Formula & Symmetry & Method & Computed least direct gap by G0W0 with spin-orbit coupling [eV] & Computed excess of the least direct gap over the band gap by G0W0 with spin-orbit coupling [eV] \\
\hline
TaLiRb$_{2}$O$_{4}$ & Cmc2$_{1}$, orthorhombic & G0W0 from r2SCAN (with r2SCAN's spin-orbit coupling added) & 6.55 & 0.05 \\
K$_{2}$P$_{2}$S$_{6}$ & Immm, orthorhombic & G0W0 from r2SCAN & 3.58 & 0.02 \\
NaHfON & R-3m & G0W0 from r2SCAN (with r2SCAN's spin-orbit coupling added) & 5.46 & 0.35 \\
ordered RbI$_{1.5}$Br$_{1.5}$ & P2$_{1}$/m, monoclinic & G0W0 from r2SCAN (with r2SCAN's spin-orbit coupling added) & 3.56 & 0.00 \\
PtKIO$_{6}$ & P312, trigonal & G0W0 from r2SCAN (with r2SCAN's spin-orbit coupling added) & 4.15 & 0.03 \\
HgSr$_{2}$F$_{6}$ & P$\bar{3}$m1, trigonal & G0W0 from r2SCAN (with r2SCAN's spin-orbit coupling added) & 5.54 & 0.17 \\
Al$_{2}$Na$_{2}$K$_{4}$H$_{11}$ & P4mm, tetragonal & G0W0 from r2SCAN & 3.04 & 0.90 \\
YLiCs$_{2}$I$_{6}$ & Fm$\bar{3}$m, cubic & G0W0 from r2SCAN (with r2SCAN's spin-orbit coupling added) & 5.02 & 0.00 \\
Tl2BrCl & R-3m & G0W0 from r2SCAN (with r2SCAN's spin-orbit coupling added) & 3.68 & 0.00 \\